[r²SCAN] LaIrCd (Cmcm, orthorhombic): shortest Ir–Ir distance = 2.71 Å, minimum iridium–cadmium bond distance d_min = 2.80 Å, minimum lanthanum–iridium bond distance d_min = 2.96 Å
[r²SCAN] Cs3PbPu2O9 (Cm, monoclinic): minimum plutonium–oxygen bond distance d_min = 1.82 Å, minimum lead–oxygen bond distance d_min = 2.27 Å, minimum cesium–oxygen bond distance d_min = 3.07 Å
[r²SCAN] RbLiSeO3·2H2O (P1, triclinic): minimum hydrogen–oxygen bond distance d_min = 0.99 Å, minimum selenium–oxygen bond distance d_min = 1.70 Å, minimum lithium–oxygen bond distance d_min = 1.91 Å, minimum rubidium–oxygen bond distance d_min = 2.99 Å
[r²SCAN] Sr2PtAl3 (P63/mmc): minimum platinum–aluminum bond distance d_min = 2.71 Å, minimum strontium–aluminum bond distance d_min = 3.23 Å
[r²SCAN] Ir2In3 (P-3m1): minimum iridium–indium bond distance d_min = 2.72 Å
[r²SCAN] Sc8O2N (P-3m1, trigonal): minimum scandium–oxygen bond distance d_min = 2.05 Å, minimum scandium–nitrogen bond distance d_min = 2.24 Å
[r²SCAN] Fr2KCdF6 (Fm-3m, cubic): minimum cadmium–fluorine bond distance d_min = 2.14 Å, minimum potassium–fluorine bond distance d_min = 2.55 Å, minimum francium–fluorine bond distance d_min = 3.32 Å
[r2SCAN+rVV10] C3H14F2N2O13S2U2 (P21, monoclinic): minimum uranium–fluorine bond distance d_min = 2.30 Å
[r2SCAN+rVV10] Ag3ReBr8 (C222, orthorhombic): minimum rhenium–bromine bond distance d_min = 2.51 Å, minimum silver–bromine bond distance d_min = 2.65 Å
[r²SCAN] WCrMn2Fe2Al2 (P-4m2, tetragonal): minimum iron–aluminum bond distance d_min = 2.57 Å, minimum tungsten–iron bond distance d_min = 2.57 Å, minimum chromium–manganese bond distance d_min = 2.58 Å, minimum manganese–aluminum bond distance d_min = 2.58 Å
[r²SCAN] Y2Ir3ZnSi4 (P-4m2, tetragonal): minimum iridium–silicon bond distance d_min = 2.35 Å, minimum zinc–silicon bond distance d_min = 2.48 Å, minimum yttrium–silicon bond distance d_min = 3.11 Å
[r²SCAN] K4Sc3GaO8 (R-3m, rhombohedral): minimum gallium–oxygen bond distance d_min = 2.08 Å, minimum scandium–oxygen bond distance d_min = 2.13 Å, minimum potassium–oxygen bond distance d_min = 2.67 Å
[r2SCAN+U] MgMnP2O7 (P-1, triclinic): minimum phosphorus–oxygen bond distance d_min = 1.50 Å, minimum magnesium–oxygen bond distance d_min = 2.02 Å, minimum manganese–oxygen bond distance d_min = 2.02 Å
[r²SCAN] Ni3Ga7 (Im-3m, cubic): minimum nickel–gallium bond distance d_min = 2.44 Å
[r2SCAN+rVV10] Dy2SiAt2 (R-3m, rhombohedral): minimum dysprosium–silicon bond distance d_min = 2.88 Å, minimum dysprosium–astatine bond distance d_min = 3.22 Å
[r²SCAN] Li4Y3PuSe8 (R-3m): minimum lithium–selenium bond distance d_min = 2.83 Å, minimum yttrium–selenium bond distance d_min = 2.86 Å, minimum plutonium–selenium bond distance d_min = 2.91 Å
[r²SCAN] Li2CaPuS4 (I-4m2): minimum plutonium–sulfur bond distance d_min = 2.63 Å, minimum calcium–sulfur bond distance d_min = 2.74 Å, minimum lithium–sulfur bond distance d_min = 2.74 Å
[r2SCAN+U] NbMo2O6 (P42nm, tetragonal): minimum niobium–oxygen bond distance d_min = 1.96 Å, minimum molybdenum–oxygen bond distance d_min = 2.01 Å
[r²SCAN] Ir4Zn3Ga (I4/mmm, tetragonal): minimum iridium–gallium bond distance d_min = 2.60 Å, minimum iridium–zinc bond distance d_min = 2.60 Å
[r2SCAN+rVV10] KCr5Te8 (C2/m, monoclinic): minimum chromium–tellurium bond distance d_min = 2.70 Å, minimum potassium–tellurium bond distance d_min = 3.70 Å
[r2SCAN+rVV10] C14H8MnN8 (C2/c): minimum carbon–hydrogen bond distance d_min = 1.08 Å, minimum carbon–nitrogen bond distance d_min = 1.17 Å, minimum manganese–nitrogen bond distance d_min = 2.16 Å
[r2SCAN+rVV10] Cs2SrBr3Cl (Immm, orthorhombic): minimum strontium–chlorine bond distance d_min = 2.79 Å, minimum strontium–bromine bond distance d_min = 2.92 Å, minimum cesium–bromine bond distance d_min = 3.52 Å
[r²SCAN] Mg2AuGe (P4/mmm, tetragonal): minimum magnesium–gold bond distance d_min = 2.89 Å, minimum magnesium–germanium bond distance d_min = 2.89 Å
[r²SCAN] Ba2Pt2Al (C2/c, monoclinic): minimum platinum–aluminum bond distance d_min = 2.57 Å, minimum barium–platinum bond distance d_min = 3.27 Å